Simulation summary

| Formula | Space group | System | Method | Result |
|---|---|---|---|---|
| TiNbO4 | I-4m2 | - | GGA-PBE | density of states within about 0.2 eV of the Fermi energy 0.592 states/eV per atom; spin polarization near the Fermi level 71.90 %; highest spin moment of any atom 0.451 Bohr magnetons |
| cubic BaFeO3 | Pm-3m | (001)-plane biaxial strain: -0.5% | GGA-PBE | density of states within about 0.2 eV of the Fermi energy 0.228 states/eV per atom; spin polarization near the Fermi level -23.59 %; highest spin moment of any atom 2.838 Bohr magnetons; strain energy per atom 0.547 meV atom⁻¹; average in-plane normal stress (+ tensile, − compressive) -1.527 GPa |